1. LiSr4AsSe3 (P3m1): DFT-HSE06 computed energy gap 2.0 eV
2. MnNb₃N₄ (Pm3̄m, no. 221): DFT-r2SCAN computed energy gap 0.0 eV
3. TiOs₃ (Pm3̄m, no. 221): DFT-PBE computed energy gap 0.0 eV
4. NaMnAs (P4/nmm, no. 129): DFT-HSE06 computed energy gap 1.6 eV
5. AgCdP₇ (P321, no. 150): DFT-HSE06 computed energy gap 2.0 eV
6. K₂Ba₄S₅ (P2/m, no. 10): DFT-HSE06 computed energy gap 2.7 eV
7. LiOH·H₂O (P2, no. 3): r²SCAN+D4 computed energy gap 5.4 eV
8. Sr₇Co₂O₁₀ (Imm2, no. 44): r²SCAN+U computed energy gap 1.2 eV
9. Li₄BiSe₂I₃ (R3̄m, no. 166): DFT-HSE06 computed energy gap 1.7 eV
10. KBaGeSi₃ (P2₁, no. 4): DFT-r2SCAN computed energy gap 0.0 eV
11. β-mercuric iodate: DFT-HSE06 computed energy gap 4.3 eV
12. TlCu2S2 (I4/mmm): HSEsol computed energy gap 0.0 eV
13. Ca₄AlAsS₄ (P3m1, no. 156): DFT-HSE06 computed energy gap 2.6 eV
14. LiSr₂PdH₅ (Pmmm, no. 47): DFT-HSE06 computed energy gap 0.0 eV
15. Fr₂TiF₆ (P6₃mc, no. 186): DFT-HSE06 computed energy gap 7.3 eV
16. WCr₆Pt (Pm3̄, no. 200), no spin: DFT-r2SCAN computed energy gap 0.0 eV